First-principles data

crystal & system & method & remark & binding energy of the dissolved species in the host (free gas as zero, negative if bound) [eV] & ΔZPE of dissolution [eV] \\
\hline
borophosphosilicate glass with three B and two P to 14 Si (modelled as Si28B6P4O75) & one N2 molecule, at one cell's lowest site, centred 3.05 Å from the nearest atom of the undisturbed glass, closest contact N to O 2.91 Å & r²SCAN+rVV10 & not checked against measurements; the glass is a bond-switching model & -0.27 & 0.04 \\